DFT results

With PBE, we obtain for a sheet of SnSO4 (-1% biaxial strain in its plane) an ionization energy of 8.04 eV. Calculations on Mg3ZnO4 (space group Pm-3m) with GW (G0W0 from PBEsol) yield a calculated Eg (direct) of 5.167 eV. With rSCAN, we obtain for 2H-zinc sulphide (from an initial WZ structure) (remark: doubtful: it includes the strain energy of another functional's geometry) an energy relative to the P63mc (form 1) phase of 2.17 meV atom⁻¹. With r²SCAN, we obtain for ordered InAs0.5Sb0.5 (space group P3m1) (under an applied pressure of 3 GPa) an a of 4.387 Å, a unit cell dimension c of 7.242 Å, a mass density of 5.865 g/cc, a mean nearest-neighbor separation of 2.654 Å, a shortest As–neighbor distance in the first coordination shell of 2.610 Å and a maximum first-shell As–neighbour separation r_max of 2.654 Å. With MACE-MPA-0 (machine-learned potential), we obtain for Sc3AlO6 (space group R3) a bulk modulus of 178 GPa. Calculations on K6NI3 (space group Fm-3m) with r2SCAN+D3(BJ) yield a calculated Eg of 0.16 eV. With PBE, we obtain for Sc2Ag2Sn (space group P4/mbm) an electronic density of states near the Fermi level (within about 0.2 eV) of 0.534 states/eV per atom. Calculations on Ru3Ti (space group Immm) with PET-MAD-S 1.6 (machine-learned potential) (remark: without LO-TO splitting) yield an ω_max(Γ) of 278 1/cm.